We ran DFT (r2SCAN) on an O atom (bonded to 2 In and 2 Zn at 1.90 to 2.21 Å) in underdense amorphous InGaZnO4 of density 5.53 g/cm³ (defect-free quenched configuration #2) (remark: such values missed their lab check; a learned potential made the glass) and found that its oxygen-17 quadrupolar coupling C_Q is -1.36 MHz and its EFG asymmetry parameter η is 0.53.